First-principles data

ωB97M-V//ωB97X-D3(BJ) gives the gas-phase ion-pair formation e⁻ + TeH(vinyl) → TeH⁻ + C2H3⁺ + e⁻ (remark: not checked against measurements) a 0 K thermochemical threshold energy of 9.03 eV. B2GP-PLYP-D3(BJ)//ωB97X-D3(BJ) gives dissociative electron attachment to gas-phase InH<sub>2</sub>Br yielding InHBr⁻ + H (remark: not checked against measurements) a 0 K thermochemical threshold energy of 0.57 eV. r²SCAN-D4//ωB97X-D3(BJ) predicts that the gas-phase dissociative ionization e⁻ + Ni(CO)3(SMe2) → Ni(CO)3⁺ + Me2S + 2 e⁻ (remark: not checked against measurements; the double hybrid and the other functionals disagree) has a 0 K thermochemical threshold energy of 9.68 eV. B2GP-PLYP-D3(BJ)//ωB97X-D3(BJ) predicts that the gas-phase ion-pair formation e⁻ + Hf(NHMe)4 → Hf(NHMe)3⁺ + NHMe⁻ + e⁻ (remark: not checked against measurements) has a 0 K thermochemical threshold energy of 9.35 eV. B2GP-PLYP-D3(BJ)//ωB97X-D3(BJ) gives the gas-phase dissociative electron attachment e⁻ + ZnEt(NH2) → Zn(NH2) + C2H5⁻ (remark: not checked against measurements) a 0 K thermochemical threshold energy of 3.26 eV. PBE0-D3(BJ)//ωB97X-D3(BJ) predicts that the gas-phase dissociative electron attachment e⁻ + InCl(OiPr) → In(OiPr)⁻ + Cl (remark: not checked against measurements) has a 0 K thermochemical threshold energy of 1.86 eV. ωB97M-V//ωB97X-D3(BJ) gives the gas-phase dissociative ionization e⁻ + WO2H2 → WO2H⁺ + H + 2 e⁻ (remark: not checked against measurements) a 0 K thermochemical threshold energy of 12.52 eV. r²SCAN-D4//ωB97X-D3(BJ) predicts that the dissociative (e,2e) reaction of gas-phase PH<sub>2</sub>Cl leading to neutral PH<sub>2</sub> and the Cl⁺ ion (remark: not checked against measurements) has a 0 K thermochemical threshold energy of 16.28 eV. B2GP-PLYP-D3(BJ)//ωB97X-D3(BJ) gives the gas-phase ion-pair formation e⁻ + GeMe(OH)3 → GeMe(OH)2⁺ + OH⁻ + e⁻ (remark: not checked against measurements) a 0 K thermochemical threshold energy of 9.72 eV. PBE0-D3(BJ)//ωB97X-D3(BJ) predicts that the EI fragmentation Cr(CO)<sub>6</sub> + e⁻ → [CO]⁺ + Cr(CO)<sub>5</sub> + 2e⁻ (gas phase) has a 0 K thermochemical threshold energy of 15.85 eV. r²SCAN-D4//ωB97X-D3(BJ) predicts that H-atom loss on electron ionization of gaseous IrO<sub>2</sub>H<sub>2</sub> (products: IrO<sub>2</sub>H⁺ + H + 2 e⁻) (remark: not checked against measurements) has a 0 K thermochemical threshold energy of 12.69 eV. ωB97M-V//ωB97X-D3(BJ) predicts that the gas-phase dissociative electron attachment e⁻ + AlBr3(NHMe2) → AlBr2(NHMe2) + Br⁻ (remark: not checked against measurements) has a 0 K thermochemical threshold energy of 1.42 eV. PBE0-D3(BJ)//ωB97X-D3(BJ) predicts that the gas-phase ion-pair formation e⁻ + V(NMe2) → V⁺ + NMe2⁻ + e⁻ (remark: not checked against measurements) has a 0 K thermochemical threshold energy of 9.27 eV. ωB97M-V//ωB97X-D3(BJ) gives electron-impact cracking of CF<sub>3</sub>CHO gas to CF<sub>3</sub>⁺ + HCO + 2e⁻ (parent molecule: trifluoroacetaldehyde) a 0 K thermochemical threshold energy of 12.46 eV. CCSD(T)//ωB97X-D3(BJ) predicts that the EI fragmentation ReO<sub>3</sub>(OH) + e⁻ → [OH]⁺ + ReO<sub>3</sub> + 2e⁻ (gas phase) (remark: not checked against measurements; some of this molecule's thresholds have a large triples correction) has a 0 K thermochemical threshold energy of 17.47 eV. CCSD(T)//ωB97X-D3(BJ) gives the gas-phase dissociative ionization e⁻ + WCpH2 → WCpH + H⁺ + 2 e⁻ (remark: not checked against measurements; a ground state's spin is unsure) a 0 K thermochemical threshold energy of 16.56 eV. CCSD(T)//ωB97X-D3(BJ) predicts that electron-impact ion-pair formation from gas-phase MgI(OH) giving Mg(OH)⁺ and I⁻ (remark: not checked against measurements) has a 0 K thermochemical threshold energy of 7.87 eV. B2GP-PLYP-D3(BJ)//ωB97X-D3(BJ) gives the gas-phase dissociative ionization e⁻ + SiBr(OMe)3 → SiBr(OMe)2⁺ + OCH3 + 2 e⁻ (remark: not checked against measurements) a 0 K thermochemical threshold energy of 11.72 eV. ωB97M-V//ωB97X-D3(BJ) gives the EI fragmentation Ti(SH)<sub>4</sub> + e⁻ → [SH]⁺ + Ti(SH)<sub>3</sub> + 2e⁻ (gas phase) (remark: not checked against measurements; unsure, as CCSD(T) disagrees) a 0 K thermochemical threshold energy of 13.21 eV. CCSD(T)//ωB97X-D3(BJ) predicts that the gas-phase dissociative ionization e⁻ + Nb(NtBu)H → NbH + NtBu⁺ (rearranged) + 2 e⁻ (remark: not checked against measurements; some of this molecule's thresholds have a large triples correction) has a 0 K thermochemical threshold energy of 11.84 eV. ωB97M-V//ωB97X-D3(BJ) predicts that the gas-phase dissociative ionization e⁻ + AsH(tBu) → As(tBu)⁺ (rearranged) + H + 2 e⁻ (remark: not checked against measurements) has a 0 K thermochemical threshold energy of 10.66 eV. CCSD(T)//ωB97X-D3(BJ) gives the gas-phase dissociative electron attachment e⁻ + GeCl(OMe) → Ge(OMe) + Cl⁻ (remark: not checked against measurements) a 0 K thermochemical threshold energy of 0.75 eV. r²SCAN-D4//ωB97X-D3(BJ) gives the gas-phase dissociative electron attachment e⁻ + SiEt(OMe)3 → SiEt(OMe)2 + OCH3⁻ (remark: not checked against measurements) a 0 K thermochemical threshold energy of 3.49 eV. CCSD(T)//ωB97X-D3(BJ) predicts that electron-impact cracking of CoCl<sub>2</sub>(OH<sub>2</sub>) gas to CoCl<sub>2</sub>⁺ + H<sub>2</sub>O + 2e⁻ (remark: not checked against measurements) has a 0 K thermochemical threshold energy of 11.33 eV.